glassy HfF<sub>4</sub>, reaction Hf(CH3)2* + 2 F* → Hf vacancy + HfF2(CH3)2(g) at a top Hf atom (originally bonded to 6 F), 1.39 nm² supercell
functional: ωB97M-V//r2SCAN+rVV10
remark: not checked against measurements; one site of one small amorphous model
E<sub>des</sub>(etch product): 2.94 eV

a-InGaZnO<sub>4</sub> model prepared by cooling at 270 K/ps, O atom (bonded to 4 Zn at 1.95 to 2.02 Å), non-defective cell, melt-quench realization 3
functional: r²SCAN
remark: such values missed their lab check; a learned potential made the glass
¹⁷O quadrupole coupling C_Q (eQV_zz/h): 2.21 MHz
asymmetry parameter of the nuclear quadrupole interaction: 0.52

gaseous MnO2F, name: fluorodioxomanganese
functional: ωB97M-V//ωB97X-D3(BJ)
remark: not checked against measurements; unsure, as CCSD(T) disagrees; the double hybrid and the other functionals disagree; a ground state's spin is unsure
adiabatic electron affinity: 3.48 eV

gas-phase reaction Al(CH3CH(CH2)CH3)2(hfac) → AlH(CH3CH(CH2)CH3)(hfac) + CH3C(CH2)CH3, hfac: hexafluoroacetylacetonate
functional: ωB97M(2)//PBE0-D3(BJ)
remark: the same calculation in ωB97M-V missed its lab check on main-group barriers
activation enthalpy of an individual reaction step at 298 K: 190.8 kJ/mol

reaction CH* → C* + H* on N-terminated ε-TaN(10-11)
functional: RPBE//rev-vdW-DF2
remark: not checked against measurements
ΔE<sub>r</sub> (each adsorbed species calculated separately): 0.64 eV

Si substituting for Mo at the coincidence interface of tetragonal MoSi2(110) with N-terminated TiN(111), one antisite atom per 0.71 nm², matched at 4:9 surface cells, rotated by 0.1°, TiN strained by 0.9% and 0.6%
functional: r²SCAN
remark: not checked against measurements; an idealized interface, with no sites tried inside the TiN; the fracture surfaces are metastable
ΔE<sub>seg</sub>^s, bulk MoSi<sub>2</sub> substitutional site → MoSi<sub>2</sub> fracture surface, antisite atom (negative if segregation is favored): -7.62 eV

F-covered monoclinic HfO<sub>2</sub>(-111), 18.3 F atoms/nm², reaction Hf(NH2)2* + 2 F* → Hf vacancy + HfF2(NH2)2(g) at a top Hf atom (originally bonded to already come out onto the surface, 6.3 Å from its site, and has 6 F), after surface restructuring, in a cell of 1.31 nm²
functional: ωB97M-V//r2SCAN+rVV10
remark: not checked against measurements; the surface has many rebuilt forms, and lower ones may exist; the surface is metastable, as it has a lower form
E<sub>des</sub>(etch product): 3.69 eV

CH<sub>3</sub>CH(CH<sub>2</sub>)NC(CH<sub>3</sub>)NCH(CH<sub>3</sub>)CH<sub>3</sub> on Al/Co-terminated CoAl(110)
functional: rev-vdW-DF2
nearest surface Co distance from adsorbate C: 2.02 Å
nearest surface Al distance from adsorbate C: 2.14 Å
nearest surface Co distance from adsorbate H: 1.81 Å
nearest surface Al distance from adsorbate N: 1.98 Å
nearest surface Co distance from adsorbate N: 2.01 Å
carbon–hydrogen bond length in the adsorbate: 1.15 Å

fluorinated wurtzite ZnO(10-10), with 11.9 F per nm², reaction Zn* + F* + CH3COOH(g) → Zn(CH3COO)* + HF(g) at a top Zn atom (originally bonded to 4 F and 1 O), 1.34 nm² cell
functional: rev-vdW-DF2//r2SCAN+rVV10
remark: not checked against measurements; the surface is metastable, as it has a lower form
ΔE<sub>uptake</sub> of the ligand: -0.28 eV

Rh (single atom) / free-standing pristine 1L GaS, at its adsorption site
functional: r2SCAN+rVV10
remark: this method missed its lab check
magnitude of z relative to the sheet midplane: 3.14 Å

Hf<sub>0.5</sub>Zr<sub>0.5</sub>O<sub>2</sub> in the centrosymmetric, antipolar orthorhombic Pbca structure, stress-free, Hf<sub>16</sub>Zr<sub>16</sub>O<sub>64</sub> SQS supercell, one configuration
functional: LDA
remark: not checked against measurements
energy relative to the polar orthorhombic Pca2_1 phase: -15.9 meV per formula unit

amorphous 1:1:4 indium-gallium-zinc oxide, O atom (bonded to 4 Zn; 3.56 Å from the defect) at an O vacancy holding one H (charge +1; as H on metal; the missing O was bonded to 4 Zn; nearest metals Zn at 2.1 Å, Zn at 2.3 Å, Zn at 2.4 Å, Zn at 2.6 Å and Zn at 3.3 Å)
functional: r²SCAN
remark: not checked against measurements; a learned potential made the glass; includes a lasting rearrangement of the glass; without the cell's charged background, about 0.2 eV higher per unit of positive charge; with the core hole its sign may differ
initial-state O 1s binding energy relative to the average for oxygen in the defect-free film: 0.50 eV
initial-state oxygen 1s core-electron binding energy minus that of the same atom without the defect: 0.59 eV

Al(C2H5)2Br adsorbed on Al/Sc-terminated Al3Sc(111)
functional: r2SCAN+rVV10//rev-vdW-DF2
remark: the same calculation in rev-vdW-DF2 missed its lab check; some starts fell apart, so it may be short-lived
adsorption energy E<sub>ads</sub> (negative = bound): -1.78 eV
ΔE<sub>f</sub> [Al(s), HBr(g), CH<sub>4</sub>(g), H<sub>2</sub>(g) reference]: 0.23 eV

h-BN [P63/mmc], As on N's site
functional: DD-RSH-CAM
zero-phonon line for electron capture in charge state +1: 5.47 eV
Franck–Condon shift for electron capture at charge +1: 0.59 eV
average phonon energy for electron capture in charge state +1: 111 meV
classical electron capture barrier for charge state +1: 10.14 eV
emission maximum assuming radiative electron capture by a center of charge +1: 4.88 eV
luminescence band width at room temperature for capture of an electron by the defect with charge +1: 0.61 eV

substitutional O at one S site next to a vacant S site in the same S plane of freestanding single-layer 2H-MoS<sub>2</sub>
functional: HSE
remark: such sites, shapes and spins missed their lab check
nearest-neighbor O–Mo distance in charge state -1: 2.04 Å
Bader charge on O (q = -1): -1.09 e

amorphous HfO<sub>2</sub>/amorphous Al<sub>2</sub>O<sub>3</sub> heterostructure, Hf atom (bonded to 6 O at 1.99 to 2.71 Å; 2.2 Å from the defect's centre; 0.7 Å into the amorphous HfO2 from the interface) at an O vacancy (charge +2; 0.3 Å into the amorphous Al2O3 from the interface) in a stack
functional: HSE
remark: one small model of the interface; includes a wider rearrangement of the stack; atoms move off their sites; the defect has rebonded away from its first site
q<sub>IAO</sub>(Hf) in the ground state: 1.66 e

an O vacancy in amorphous In-Ga-Zn oxide (In:Ga:Zn = 1:3:6), mean over 3 sites with 4 Zn around the O site
functional: HSE
remark: a learned potential made the glass; not checked against measurements
smallest single-jump barrier for the vacancy to move, charge +2: 0.54 eV

Si–O bond-breaking reaction of H<sub>3</sub>PO<sub>4</sub> with the gallium silicate cluster Si(OH)<sub>3</sub>-OGa(OH)<sub>2</sub>(H<sub>2</sub>O) in water, associative pathway, 3 additional explicit waters, etchant concentration 1 mol/L
functional: r2SCAN-D4/SMD//B3LYP-D4
remark: this method missed its lab check; the change with temperature is unreliable; the metal has fewer neighbors than in many solids, so may react far more easily than its film; the metal may hold too few waters; forms with a further bridge, which can be much lower, were left out
log10 of the reaction rate per bond in 1/s from the Eyring equation at 80 °C with 1 M etchant: 4.5
log10 of the reaction rate per bond in 1/s from the Eyring equation at 160 °C with 1 M etchant: 5.7

rutile (titanium dioxide), Li interstitial defect (Li<sub>i</sub>)
functional: HSE
remark: a lower state may be missing; this method missed its lab check on levels
full width at half maximum of the emission band at room temperature for hole capture at charge 0: 0.67 eV

2H-MoSe<sub>2</sub> (P63/mmc) substitutionally doped with chlorine to 6.7×10²⁰ cm⁻³ (2.08% of the selenium sites), neutral dopants periodically arranged in the layered bulk, cell fixed to the undoped r2SCAN+rVV10 one, spin-orbit interaction omitted
functional: LAK on r2SCAN+rVV10 geometries
remark: not checked against measurements
host-core-aligned shift of the valence band maximum (VBM) with doping: -0.025 eV
Bloch character retained by the valence band edge: 99 %
Cl contribution to the valence band maximum: 0.2 %
ΔE<sub>CBM</sub> (doped minus undoped, host cores aligned): -0.052 eV
retained spectral weight at the conduction band minimum (CBM): 93 %
percentage contribution of chlorine to the conduction band minimum (CBM): 1.4 %

gaseous CoS2⁺, quintet, rearranged, cation of: cobalt disulfide
functional: ωB97X-D3(BJ)
remark: a ground state's spin is unsure
energy of zero-point vibrations: 0.078 eV

single Co atom adsorbed on bare Si(100) in the p(2×2) asymmetric-dimer reconstruction, not reacted with the substrate
functional: rev-vdW-DF2
remark: the same calculation in r2SCAN+rVV10 missed its lab check; an atom lies within the surface
−E<sub>ads</sub>, relative to the free atom (positive for stable adsorption): 4.33 eV

gaseous Ga2(C2H6NO)2(Me)4 in the saturated vapor over solid Ga2(C2H6NO)2(Me)4 (C2H6NO has SMILES CN(C)[O-]), molecular crystal, SG P21/c, 2 f.u./primitive cell
functional: r2SCAN-D4//rev-vdW-DF2
remark: the same calculation in rev-vdW-DF2 missed its lab check on differences between like compounds; melting and decomposition are ignored; this method overstates metal-organics' vapor pressures, on average over tenfold
vapor mole fraction y<sub>i</sub> at P<sub>sat</sub> = 1 Torr: 1

amorphous SiO<sub>2</sub> with 4.1 OH/nm², reaction O-H* + Hf(OiPr)4 → O-Hf(OiPr)3* + iPrOH (Hf(OiPr)4 = tetraisopropoxohafnium) at a full inhibitor layer of bis(dimethylamino)dimethylsilane (bound by SiMe2(NMe2)2 + H* → SiC4H12N* + C2H7N; 2.1 per nm²), surface cell area 1.45 nm²
functional: r2SCAN+rVV10
remark: an unconfirmed saddle; one patch of a glass that a learned potential made; the slab has a lower form
q<sub>B</sub>(reacting H, TS) from Bader charge analysis: 0.65 e
q<sub>B</sub>(reacting Hf, TS) from Bader charge analysis: 2.66 e